Computed values

- pristine amorphous HfO2, reaction Ru(tmm)(CO)3 → Ru(tmm)(CO)2* + CO (Ru(tmm)(CO)3 = tricarbonyl(trimethylenemethane)ruthenium) at a full inhibitor layer of (dimethylamino)trimethylsilane (bound by SiMe3(NMe2) → SiC3H9* + C2H6N*; 0.8 per nm²), 1.19 nm² cell: r2SCAN+rVV10 (remark: not checked against measurements; one patch of a glass that a learned potential made) transition-state energy referenced to the reactants at infinite separation 0.61 eV, ΔE‡ (from the adsorbed state) 1.63 eV, change in transition-state energy on inhibition, inhibited minus uninhibited, most favourable site on each surface 0.46 eV, reaction energy to the adsorbed products, relative to the separated reactants 0.11 eV, overall reaction energy, separated reactants to separated products 0.42 eV
- clean (111) facet of Cu, reaction Ru(tmm)(CO)3 → Ru(CO)3* + tmm* (Ru(tmm)(CO)3 = tricarbonyl(trimethylenemethane)ruthenium) at a full inhibitor layer of butanoic acid (bound by nPrCOOH → C4H7O2* + ½ H2; 6.1 per nm²), 1.48 nm² cell: optB88-vdW//r2SCAN+rVV10 (remark: not checked against measurements; a surface atom is drawn up, over an unknown barrier; from a constrained structure, not a true saddle; its electronic state is in doubt; the inhibitors move aside, over an unknown barrier) transition-state energy referenced to the reactants at infinite separation 2.90 eV, ΔE‡ (from the adsorbed state) 3.44 eV, change in transition-state energy on inhibition, inhibited minus uninhibited, most favourable site on each surface 3.01 eV
- amorphous SiO2 with 4.1 OH/nm², reaction O-[C3H9Si]* + NiCp2 → O-Ni(C5H5)* + [C3H9Si]C5H5 (NiCp2 = bis(cyclopentadienyl)nickel) at a full inhibitor layer of (dimethylamino)trimethylsilane (bound by SiMe3(NMe2) + H* → SiC3H9* + C2H7N; 2.8 per nm²), 1.45 nm² cell: rev-vdW-DF2//r2SCAN+rVV10 (remark: not checked against measurements; one patch of a glass that a learned potential made; the slab has a lower form) transition-state energy referenced to the reactants at infinite separation 2.88 eV, ΔE‡ (from the adsorbed state) 3.37 eV, overall reaction energy, separated reactants to separated products 1.77 eV
- disordered RuO2 layer on Ru(0001), with 3.8 OH per nm² (a model of ruthenium's native oxide), reaction [C5H7O2]* + Ru(tmm)(CO)3 → [C5H7O2]Ru(tmm)(CO)2* + CO (Ru(tmm)(CO)3 = tricarbonyl(trimethylenemethane)ruthenium) at a full inhibitor layer of acetylacetone (enol) (bound by Hacac + OH* → C5H7O2* + H2O; 2.5 per nm²), 1.57 nm² cell: rev-vdW-DF2//r2SCAN+rVV10 (remark: not checked against measurements; its electronic state is in doubt; one patch of a glass that a learned potential made) transition-state energy referenced to the reactants at infinite separation 0.80 eV, ΔE‡ (from the adsorbed state) 1.63 eV, reaction energy to the adsorbed products, relative to the separated reactants 0.41 eV, overall reaction energy, separated reactants to separated products 0.72 eV
- clean (110) facet of W, reaction AlCl3 → AlCl2* + Cl* at a full inhibitor layer of butanethiol (bound by BuSH → C4H9S* + ½ H2; 6.1 per nm²), less one molecule per cell,, 1.48 nm² cell: r2SCAN+rVV10 (remark: not checked against measurements; the inhibitors move aside, over an unknown barrier; the reference layer relaxed to a lower form; the top may be a constrained point on the way into the layer) transition-state energy referenced to the reactants at infinite separation 0.32 eV
- clean (0001) facet of Ru, reaction [C6H4FN]H* + Ru(EtCp)2 → [C6H4FN]Ru(EtCp)* + EtCpH (Ru(EtCp)2 = bis(ethylcyclopentadienyl)ruthenium) at a full inhibitor layer of FC6H4NH2 (bound by FC6H4NH2 → C6H5NF* + ½ H2; 2.5 per nm²), 1.57 nm² cell: r2SCAN+rVV10 (remark: not checked against measurements) transition-state energy referenced to the reactants at infinite separation 2.03 eV, ΔE‡ (from the adsorbed state) 2.92 eV, reaction energy to the adsorbed products, relative to the separated reactants 1.47 eV, overall reaction energy, separated reactants to separated products 0.67 eV
- amorphous MoO3 with 4.1 OH per nm² (a model of molybdenum's native oxide), reaction [C4H9S]* + Ru(tmm)(CO)3 → [C4H9S]Ru(tmm)(CO)2* + CO (Ru(tmm)(CO)3 = tricarbonyl(trimethylenemethane)ruthenium) at a full inhibitor layer of butanethiol (bound by BuSH + OH* → C4H9S* + H2O; 4.1 per nm²), less one molecule per cell,, 1.46 nm² cell: optB88-vdW//r2SCAN+rVV10 (remark: not checked against measurements; from a constrained structure, not a true saddle; one patch of a glass that a learned potential made) transition-state energy referenced to the reactants at infinite separation 0.89 eV, ΔE‡ (from the adsorbed state) 1.95 eV
- pristine (100) surface of TiN, reaction NiCp2 → Ni(C5H5)* + C5H5* (NiCp2 = bis(cyclopentadienyl)nickel) at a full inhibitor layer of aniline (bound by aniline → C6H6N* + ½ H2; 4.5 per nm²), 1.78 nm² cell: r2SCAN+rVV10 (remark: not checked against measurements; from a constrained structure, not a true saddle) transition-state energy referenced to the reactants at infinite separation 7.40 eV, change in transition-state energy on inhibition, inhibited minus uninhibited, most favourable site on each surface 8.79 eV